Simulation summary

formula  symmetry  functional  mean atomic volume [Å³/atom]
monoclinic RhF$_2$  P2$_1$/c, monoclinic  r2SCAN  13
rhombohedral MnTiF$_6$  R-3, rhombohedral  r2SCAN+U  14
monoclinic Nb$_2$Te$_3$  C2/m, monoclinic  r2SCAN+rVV10  25
orthorhombic HfZr$_8$Os$_3$B$_{12}$  Pmmm, orthorhombic  r2SCAN  12
monoclinic DyAl$_2$PBr$_6$  Cm, monoclinic  r2SCAN+rVV10  28
rhombohedral ZrVO$_3$  R-3, rhombohedral  r2SCAN+U  12
hexagonal Fe$_2$SbTe  P-6m2, hexagonal  r2SCAN  19
hexagonal Co$_3$Fe$_7$SbO$_{16}$  P6$_3$mc, hexagonal  r2SCAN+U  11